DFT results

## double perovskite Ba₂ScNbO₆ (Fm3̄m)
GGA-PBEsol results
remark: doubtful
electron effective mass: 0.61 m₀

## wurtzite-derived zinc titanium nitride
SG4 results
electron effective mass: 0.92 m₀

## Al2 Ba2 O5 (P4/mmm), at p = 5 GPa
r²SCAN results
electron effective mass: 0.68 m₀

## Ag1 F6 Lu1 Rb2 (Fm3̄m)
DFT-LDA results
electron effective mass: 0.50 m₀

## Cd1 Pb3 Sn1 Te5 (R3m)
GGA-PBEsol results
remark: doubtful: the gap is so narrow that the bands may be inverted
electron effective mass: 0.12 m₀

## Hf1 S6 Sn2 (C2/m)
r²SCAN+D3(BJ) results
electron effective mass: 0.77 m₀

## Rb2Pb2AsP (R3m)
HSE results
electron effective mass: 0.21 m₀

## ordered KZr₀.₅Ti₀.₅O₃ (Cm), -0.8% uniaxial deformation along [100]
r²SCAN results
electron effective mass: 1.69 m₀

## Ag2 Hf1 Se3 (C2/m), at p = 1 GPa
r²SCAN results
electron effective mass: 1.72 m₀

## C5 Fe1 O5 (C2/c), at p = 3 GPa
r²SCAN+D3(BJ) results
remark: doubtful
electron effective mass: 3.47 m₀

## Ba1 Nb1 O6 Sc1 Sn1 (R3m)
r²SCAN results
electron effective mass: 1.00 m₀

## massicot (lead(II) oxide), at p = 2 GPa
rev-vdW-DF2 results
electron effective mass: 0.28 m₀

## As2 Bi1 Li12 P1 (Imm2)
AK13 results
electron effective mass: 0.37 m₀

## AlB2N3 (Cm), at 4.5 GPa
DFT-LDA results
electron effective mass: 0.82 m₀

## Al1 K1 Te2 (P4₂/m), (001) biaxial strain, ε = +1.5%
SOGGA results
electron effective mass: 0.70 m₀

## Cd2 Mg1 Te7 Zn4 (R3m)
GGA-PBEsol results
electron effective mass: 0.08 m₀

## magnesium telluride (MgTe) (P3̄m1)
r²SCAN+D3(BJ) results
electron effective mass: 0.30 m₀

## C2H18HgN2O12S2 (P-1), at 1 GPa
r²SCAN+D3(BJ) results
electron effective mass: 1.36 m₀

## 1T-SnSe2 (P-3m1), +0.75% biaxial strain in the (10-10) plane
r²SCAN+rVV10 results
electron effective mass: 0.33 m₀
experiment: unstrained SnSe2 (trigonal, P-3m1): electron mass = 0.4 m_e

## Cd1 F6 Ni1 (R3̄), +2% [0001] uniaxial strain, lateral dimensions fixed
HSE results
remark: doubtful: two programs disagree under PBEsol
electron effective mass: 2.64 m₀

## Ga1 N2 Y1 (P3m1)
GGA-PBEsol results
electron effective mass: 0.21 m₀

## C₂₂H₁₄N₂ (P2₁/c), at p = 2 GPa
rVV10 results
electron effective mass: 1.25 m₀

## NaBiTi2O6 (C2/c)
optPBE-vdW results
remark: doubtful
electron effective mass: 3.56 m₀

## ordered Zr₀.₅Ti₀.₅PdSi (R3m), (112̄0) biaxial strain, ε = +2.4%
r²SCAN+rVV10 results
remark: doubtful
electron effective mass: 1.12 m₀